Computed values

Calculations on La2Hf2O5Te2 [I4/mmm] (at 300 K) with r2SCAN+rVV10 yield a median group speed of heat-carrying modes in the direction of best heat conduction of 1.9 km s⁻¹ and a median relaxation time τ of the heat carriers in the direction of maximum thermal conductivity of 18 ps.